Calculated properties

| Formula | Symmetry | Case | Functional | Result |
|---|---|---|---|---|
| CaRuNiO<sub>6</sub> | P312, trigonal | - | SCAN+rVV10 | formation energy -1.58 eV per atom |
| Ra<sub>2</sub>SrHf<sub>2</sub>O<sub>7</sub> | I4/mmm, tetragonal | cell parameters taken from Ba<sub>2</sub>SrHf<sub>2</sub>O<sub>7</sub> | HISS+SOC | calculated minimum direct band gap 5.707 eV |